Calculations on interstitial silver in zinc-blende gallium monoarsenide in F-43m (net charge +1 e) with r²SCAN yield a Bader charge of Ga (mean over 4 atoms 2.6 Å from the defect's centre) of 0.63 e, a Bader charge of As (mean over 6 atoms 2.9 Å from the defect's centre) of -0.67 e and a Bader charge of Ga (mean over 5 atoms 4.7 Å from the defect's centre) of 0.67 e.